First-principles data

We ran r²SCAN+rVV10 on orthorhombic CaZrO3 (010) on hexagonal MoN (10-10) (remark: this method missed its lab check) and found that its zero-frequency relative permittivity of the film's bulk crystal in the out-of-plane direction is 49.4 and its clamped-ion bulk permittivity of the film material in the film thickness direction is 4.23.
When orthorhombic PbZrO3 (001) (distorted by relaxation) on tetragonal TiAl (110) is calculated with r²SCAN+rVV10 (remark: this method missed its lab check), the zero-frequency relative permittivity of the film's bulk crystal in the out-of-plane direction is 89.1 and the clamped-ion bulk permittivity of the film material in the film thickness direction is 5.72.
We ran r²SCAN+rVV10 on c-BN (110) on bcc W (110) (remark: this method missed its lab check) and found that its zero-frequency relative permittivity of the film's bulk crystal in the out-of-plane direction is 6.94 and its clamped-ion bulk permittivity of the film material in the film thickness direction is 4.47.
We ran r²SCAN+rVV10 on hexagonal Si3N4 (10-10) on hexagonal Ti (0001), which rearranged (remark: this method missed its lab check) and found that its zero-frequency relative permittivity of the film's bulk crystal in the out-of-plane direction is 7.77 and its clamped-ion bulk permittivity of the film material in the film thickness direction is 4.01.
We ran r²SCAN+rVV10 on trigonal Mg(OH)2 (0001) on hexagonal Ru (0001) (remark: this method missed its lab check) and found that its zero-frequency relative permittivity of the film's bulk crystal in the out-of-plane direction is 4.10 and its clamped-ion bulk permittivity of the film material in the film thickness direction is 2.56.
When cubic C (111) on cubic TiC (100) is calculated with r²SCAN+rVV10 (remark: this method missed its lab check), the zero-frequency relative permittivity of the film's bulk crystal in the out-of-plane direction is 5.79 and the clamped-ion bulk permittivity of the film material in the film thickness direction is 5.79.
We ran r²SCAN+rVV10 on rock-salt MgO (100) on cubic TiC (100) (remark: this method missed its lab check) and found that its zero-frequency relative permittivity of the film's bulk crystal in the out-of-plane direction is 9.38 and its clamped-ion bulk permittivity of the film material in the film thickness direction is 3.01.
When rhombohedral YOF (0001) on phosphorene is calculated with r²SCAN+rVV10 (remark: this method missed its lab check), the zero-frequency relative permittivity of the film's bulk crystal in the out-of-plane direction is 11.3 and the clamped-ion bulk permittivity of the film material in the film thickness direction is 3.11.
We ran r²SCAN+rVV10 on monoclinic HfZrO4 (10-2) on fcc Al (111) (remark: this method missed its lab check) and found that its zero-frequency relative permittivity of the film's bulk crystal in the out-of-plane direction is 20.7 and its clamped-ion bulk permittivity of the film material in the film thickness direction is 4.86.
When pyrochlore La2Zr2O7 (110) on cubic Ir (110) is calculated with r²SCAN+rVV10 (remark: this method missed its lab check), the zero-frequency relative permittivity of the film's bulk crystal in the out-of-plane direction is 28.1 and the clamped-ion bulk permittivity of the film material in the film thickness direction is 4.48.
When fluorite CaF2 (110) on orthorhombic SrRuO3 (100) is calculated with r²SCAN+rVV10 (remark: this method missed its lab check), the zero-frequency relative permittivity of the film's bulk crystal in the out-of-plane direction is 7.05 and the clamped-ion bulk permittivity of the film material in the film thickness direction is 2.20.
We ran r²SCAN+rVV10 on cubic LaAlO3 (110) on cubic ZrN (100) (remark: this method missed its lab check) and found that its zero-frequency relative permittivity of the film's bulk crystal in the out-of-plane direction is 29.5 and its clamped-ion bulk permittivity of the film material in the film thickness direction is 4.48.
When cubic ZrO2 (110) (distorted by relaxation) on cubic RuAl (110) is calculated with r²SCAN+rVV10 (remark: this method missed its lab check), the zero-frequency relative permittivity of the film's bulk crystal in the out-of-plane direction is 37.8 and the clamped-ion bulk permittivity of the film material in the film thickness direction is 5.33.
When orthorhombic Si2CN4 (100) on cubic Fe (110) is calculated with r²SCAN+rVV10 (remark: this method missed its lab check), the zero-frequency relative permittivity of the film's bulk crystal in the out-of-plane direction is 5.17 and the clamped-ion bulk permittivity of the film material in the film thickness direction is 2.85.
We ran r²SCAN+rVV10 on Fd-3m ZnGa2O4(100) on P-6m2 WN(10-12) (remark: this method missed its lab check) and found that its zero-frequency relative permittivity of the film's bulk crystal in the out-of-plane direction is 10.5 and its clamped-ion bulk permittivity of the film material in the film thickness direction is 3.87.
When rhombohedral Ga2O3 (01-12) on hexagonal Ru (10-11) is calculated with r²SCAN+rVV10 (remark: this method missed its lab check), the zero-frequency relative permittivity of the film's bulk crystal in the out-of-plane direction is 13.9 and the clamped-ion bulk permittivity of the film material in the film thickness direction is 4.04.
We ran r²SCAN+rVV10 on Fm-3m SrF2(111) on monolayer HfS2 (remark: this method missed its lab check) and found that its zero-frequency relative permittivity of the film's bulk crystal in the out-of-plane direction is 6.49 and its clamped-ion bulk permittivity of the film material in the film thickness direction is 2.18.
We ran r²SCAN+rVV10 on tetragonal Zr3GeO8 (001) on bcc Ta (100) (remark: this method missed its lab check) and found that its zero-frequency relative permittivity of the film's bulk crystal in the out-of-plane direction is 15.7 and its clamped-ion bulk permittivity of the film material in the film thickness direction is 4.56.
When hexagonal AlN (10-10) on orthorhombic NiSi (011) is calculated with r²SCAN+rVV10 (remark: this method missed its lab check), the zero-frequency relative permittivity of the film's bulk crystal in the out-of-plane direction is 7.74 and the clamped-ion bulk permittivity of the film material in the film thickness direction is 4.19.
We ran r²SCAN+rVV10 on P63/mmc BN(0001) on Fm-3m TaN(100), which rearranged (remark: this method missed its lab check) and found that its zero-frequency relative permittivity of the film's bulk crystal in the out-of-plane direction is 3.34 and its clamped-ion bulk permittivity of the film material in the film thickness direction is 2.77.
We ran r²SCAN+rVV10 on trigonal Ca(OH)2 (0001) on single-layer InSe (remark: this method missed its lab check) and found that its zero-frequency relative permittivity of the film's bulk crystal in the out-of-plane direction is 4.34 and its clamped-ion bulk permittivity of the film material in the film thickness direction is 2.49.
When monoclinic Al2O3 (100) on hexagonal WC (10-10) is calculated with r²SCAN+rVV10 (remark: this method missed its lab check), the zero-frequency relative permittivity of the film's bulk crystal in the out-of-plane direction is 8.03 and the clamped-ion bulk permittivity of the film material in the film thickness direction is 3.01.
When Fm-3m MgO(100) on P63/mmc Ru(10-10) is calculated with r²SCAN+rVV10 (remark: this method missed its lab check), the zero-frequency relative permittivity of the film's bulk crystal in the out-of-plane direction is 9.38 and the clamped-ion bulk permittivity of the film material in the film thickness direction is 3.01.
When trigonal Ca(OH)2 (0001) on single-layer WS2 is calculated with r²SCAN+rVV10 (remark: this method missed its lab check), the zero-frequency relative permittivity of the film's bulk crystal in the out-of-plane direction is 4.34 and the clamped-ion bulk permittivity of the film material in the film thickness direction is 2.49.